Computed values

| Crystal | Space group | Case | Functional | Result |
|---|---|---|---|---|
| HfZrO4 | P4/mmm | at 2 GPa | HSE06@PBE | theoretical minimum direct band gap 5.244 eV |
| La2Ru2I | #194 | - | GGA-PBE | enthalpy of formation -0.65 eV atom⁻¹ |